Q: What does revTPSS give for MnFePd6 (P4/mmm) (remark: doubtful: it includes the strain energy of another functional's geometry)?
A: The heat of formation is -0.19 eV/atom.

Task: estimate the DFT (LDA) result for In2GaAlP4 (R3m) (at 1 GPa).
Answer: theoretical Eg 0.71 eV
Experimentally, Al0.25Ga0.25In0.5P (alloy, F-43m) at ambient pressure has a band gap of 2.25 eV (disordered alloy, at direct-indirect crossover composition).